{"compound": "ordered CaCu2Te1.5Se0.5", "space_group": "Cm, no. 8", "system": "at 1.5 GPa", "method": "HSE06", "volume per atom [A^3/atom]": 22.6}